Computed values

Calculations on a neutral hafnium-on-rhodium antisite in Hf3Rh3Ni2B in P-62m (periodic cell with 27 atoms) with r²SCAN+rVV10 yield an electronic DOS in a window of about ±0.4 eV centered on the Fermi energy of 0.398 states/eV per atom.

With DFT-PBEsol, we obtain for a titanium dopant on a nickel site in BaNiO3 in P63mc (1 in every 6 substituted) an a of 5.618 angstrom, a unit-cell parameter c of 4.797 angstrom, an average bond length at the dopant site (6 nearest neighbors) of 1.955 angstrom and a volume change per atom of 1.226 %.

Calculations on CsSnSb in C2/m with DFT-PBEsol yield an atomic volume of 39.5 Å3/atom.

With hybrid DFT (HSE06), we obtain for BaIrGeO6 in P312 (remark: not the ground state; doubtful) a calculated band gap of 1.08 eV.

Calculations on SrZn2InGa in I4mm with DFT (r2SCAN) yield an a of 4.423 angstrom, a unit-cell parameter c of 11.29 angstrom, a ρ_calc of 6.058 g/cc, a mean nearest-neighbour distance of 2.766 angstrom and a shortest interatomic contact of 2.569 angstrom.

Calculations on a neutral silicon monovacancy (site 3 of 5) in W4MoGe5Si5 in Cm (periodic cell with 30 atoms) with DFT (r2SCAN) yield an average outward relaxation of the first-neighbor shell around the defect of -0.024 angstrom and a greatest distance moved by any host atom of 0.223 angstrom.

Calculations on CuLi4 in I4/m with hybrid DFT (HSE06) yield a calculated band gap of 0.00 eV.

Calculations on Cd5Se2Te3 in Imm2 with vdW-DF2 (remark: doubtful: it includes the strain energy of another functional's geometry) yield a heat of formation of -0.47 eV per atom.

Calculations on Rb2Cu2STe in Amm2 with r²SCAN+D3(BJ)-ATM yield a calculated largest energy gap near the Fermi level of 1.633 eV and a calculated energy of the lowest unoccupied state relative to the highest occupied state of 1.633 eV.

With DFT (r2SCAN), we obtain for YSc4Ni5 in P4/mmm an electronic DOS in a window of about ±0.4 eV centered on the Fermi energy of 0.646 states/eV per atom.

With DFT (r2SCAN), we obtain for SrAu2ZnGa in I-4m2 an a of 4.369 angstrom and a unit-cell parameter c of 11.29 angstrom.

With GFN1-xTB (tight binding), we obtain for a boron dopant on a carbon site (site 1 of 3) in SnSi5C3Ge3 in Pmm2 (1 in every 12 substituted) an electronic DOS in a window of about ±0.4 eV centered on the Fermi energy of 0.152 states/eV per atom.

With r²SCAN+D3(BJ)-ATM, we obtain for a (010)-oriented Cd5S3SeTe surface in Imm2 (thickness t = 4.3 Å) an E_vac − E_VBM of 5.47 eV.

Calculations on Ti2Nb3N5 in I4/mmm with hybrid DFT (HSE06) (remark: doubtful: it includes the strain energy of another functional's geometry) yield a heat of formation of -1.36 eV per atom.

Calculations on a neutral sulfur-on-selenium antisite in ZrSnS3Se in Imm2 (periodic cell with 24 atoms) with DFT-PBEsol yield a calculated energy of the lowest unoccupied state relative to the highest occupied state of 0.125 eV.

Calculations on Ag3Cu2Al3 in P3m1 with r²SCAN+D3(BJ) yield an electronic DOS in a window of about ±0.4 eV centered on the Fermi energy of 0.285 states/eV per atom.